According to rev-vdW-DF2, an ordered monolayer of the phosphonic acid C4H11O3P (R-PO(OH)2 → RPO3H* + ½ H2, R = butyl) on bare Ru(10-10) substrate (packing density 4.36 molecules/nm², 1 per supercell) (remark: this kind of calculation missed its lab check; such tilts were far too large) has a chain tilt angle from the surface normal of 37 degrees.

At the rev-vdW-DF2 level, an ordered monolayer of the alcohol C10H5F17O (R-OH → RO* + ½ H2, R = 1H,1H,2H,2H-perfluorodecyl) on bare Cu(111) substrate (packing density 2.6 molecules/nm², 1 per supercell) (remark: this kind of calculation missed its lab check; such tilts were far too large) shows a chain tilt angle from the surface normal of 49 degrees.

At the rev-vdW-DF2 level, an ordered monolayer of the alkyne C20H38 (Ge-H* + R-C≡CH → Ge-CH=CHR*, R = octadecyl) on (111)-oriented germanium passivated with one hydrogen atom on each topmost atom (packing density 3.61 molecules/nm², 1 per supercell) (remark: this kind of calculation missed its lab check; such tilts were far too large) shows a chain tilt angle from the surface normal of 52 degrees.

At the rev-vdW-DF2 level, an ordered monolayer of the phosphonic acid C4H11O3P (R-PO(OH)2 → RPO3* + H2, R = butyl) on bare Rh(111) substrate (packing density 4.02 molecules/nm², 1 per supercell) (remark: this kind of calculation missed its lab check; such tilts were far too large) shows a chain tilt angle from the surface normal of 45 degrees.

According to rev-vdW-DF2, an ordered monolayer of the carboxylic acid C19H38O2 (R-COOH → RCOO* + ½ H2, R = octadecyl) on bare Pd(111) substrate (packing density 5.09 molecules/nm², 1 per supercell) (remark: this kind of calculation missed its lab check; r2SCAN+rVV10's magnetism here may be an artefact; such tilts were far too large) has a chain tilt angle from the surface normal of 30 degrees.

According to rev-vdW-DF2, an ordered monolayer of the amine C4H11N (R-NH2 → RNH2*, R = butyl) on adsorbate-free RuAl(110) (packing density 3.99 molecules/nm², 1 per supercell) (remark: this kind of calculation missed its lab check; r2SCAN+rVV10's magnetism here may be an artefact; such tilts were far too large) has a chain tilt angle from the surface normal of 55 degrees.

At the rev-vdW-DF2 level, an ordered monolayer of the carboxylic acid C11H5F17O2 (R-COOH → RCOO* + H*, R = 1H,1H,2H,2H-perfluorodecyl, H* on a surface anion) on bare monoclinic ZrO2(001) (3.73 molecules per nm², 1 per cell) (remark: this kind of calculation missed its lab check; such tilts were far too large; includes a rearrangement of the surface) shows a chain tilt angle from the surface normal of 19 degrees.

At the rev-vdW-DF2 level, an ordered monolayer of the thiol C11H24S (R-SH → RS* + H*, R = undecyl, H* on a surface anion) on uncoated wurtzite-phase ZnO (10-10) (packing density 2.98 molecules/nm², 1 per supercell) (remark: this kind of calculation missed its lab check; such tilts were far too large) shows a chain tilt angle from the surface normal of 59 degrees.

According to rev-vdW-DF2, an ordered monolayer of the carboxylic acid C11H5F17O2 (R-COOH → RCOO* + H*, R = 1H,1H,2H,2H-perfluorodecyl, H* on a surface anion) on pristine α-Al2O3(1-102) (packing density 2.05 molecules/nm², 1 per supercell) (remark: this kind of calculation missed its lab check; such tilts were far too large) has a chain tilt angle from the surface normal of 61 degrees.

At the rev-vdW-DF2 level, an ordered monolayer of the carboxylic acid C12H22O2 (R-COOH → RCOO* + ½ H2, R = undec-10-enyl) on bare W(110) substrate (packing density 3.54 molecules/nm², 1 per supercell) (remark: this kind of calculation missed its lab check; such tilts were far too large; a carboxylate has bent over, and binds through its carbon too) shows a chain tilt angle from the surface normal of 53 degrees.

At the rev-vdW-DF2 level, an ordered monolayer of the carboxylic acid C7H5F9O2 (R-COOH → RCOO* + H*, R = 1H,1H,2H,2H-perfluorohexyl, H* on a surface anion) on bare AlN(10-10) (2.16 molecules per nm², 1 per cell) (remark: this kind of calculation missed its lab check; such tilts were far too large) shows a chain tilt angle from the surface normal of 80 degrees.

According to rev-vdW-DF2, an ordered monolayer of the phosphonic acid C11H25O3P (R-PO(OH)2 → RPO3H* + ½ H2, R = undecyl) on bare Ni(111) substrate (packing density 3.85 molecules/nm², 1 per supercell) (remark: this kind of calculation missed its lab check; such tilts were far too large) has a chain tilt angle from the surface normal of 50 degrees.

According to rev-vdW-DF2, an ordered monolayer of the amine C10H6F17N (R-NH2 → RNH2*, R = 1H,1H,2H,2H-perfluorodecyl) on bare Ag(111) (3.47 molecules per nm², 1 per cell) (remark: this kind of calculation missed its lab check; such tilts were far too large) has a chain tilt angle from the surface normal of 33 degrees.

According to rev-vdW-DF2, an ordered monolayer of the carboxylic acid C8H8O2 (R-COOH → RCOO* + H*, R = benzyl, H* on a surface anion) on bare GaN(10-10) (3.04 molecules per nm², 1 per cell) (remark: this kind of calculation missed its lab check; such tilts were far too large) has a chain tilt angle from the surface normal of 72 degrees.

At the rev-vdW-DF2 level, an ordered monolayer of the phosphonic acid C4H11O3P (R-PO(OH)2 → RPO3* + H2, R = butyl) on bare Al(111) substrate (packing density 3.63 molecules/nm², 1 per supercell) (remark: this kind of calculation missed its lab check; such tilts were far too large) shows a chain tilt angle from the surface normal of 45 degrees.

At the rev-vdW-DF2 level, an ordered monolayer of the thiol C11H25NS (R-SH → RS* + ½ H2, R = 11-aminoundecyl) on adsorbate-free TiN(100) (packing density 3.74 molecules/nm², 1 per supercell) (remark: this kind of calculation missed its lab check; such tilts were far too large) shows a chain tilt angle from the surface normal of 54 degrees.